We ran PBEsol on HSE06 geometries on Mn(Zr) in baddeleyite (zirconium oxide) (charge 0, spin 3/2, about C1 symmetry, nucleus: Zr with 7 O at 2.04 to 2.26 Å, 3.12 Å from the atom with the most spin) (remark: hardly checked against measurements for such a metal; the isotropic part lacks core polarization) and found that its Zr-91 spin-dipolar hyperfine constant A_dip (A∥ = A_iso + 2A_dip) is -0.84 MHz.